Simulation summary

At the r2SCAN ΔSCF on r2SCAN+rVV10 geometries level, a surface Cu atom (bonded to 2 O; 0.9 Å below the adsorbate-free surface's top heavy atom; one of 2 alike) beside reacted trisilylamine (split into H8NSi3 (on Cu and O) and H (on Cu)) on pristine Cu2O (111) facet (0.81 nm⁻² coverage) (remark: its lab check passed, but had no case like this; another termination may be more stable; the surface is metastable, as it has a lower form; other products may be lower; less sure for a transition metal in a compound) shows a binding energy offset of the copper 2p3/2 photoemission peak from the substrate's own peak of 0.22 eV, an initial-state term of ΔEB(Cu 2p3/2) relative to the substrate line of -0.26 eV and a Cu 2p3/2 XPS shift due to final-state effects, measured from the substrate's own peak of 0.48 eV.